Calculated properties

We ran r²SCAN+rVV10 on a Ge atom (in ClGe; bonded to Cl, and to 3 Ir of the surface) of reacted GeCl4 (split into ClGe (on Ir) and 3 × Cl (on Ir)) on Ir(111), with a quarter layer of O in fcc hollows (2×2) (coverage 0.98 per nm²) (remark: other products may be lower) and found that its r(Ge-Cl) is 2.10 Å, its shortest Ge–Ir bond length to the surface is 2.43 Å, its distance from Ge to the farthest surface Ir atom bonded to it is 2.44 Å and its vertical distance above the highest heavy atom of the adsorbate-free surface is 0.7 Å.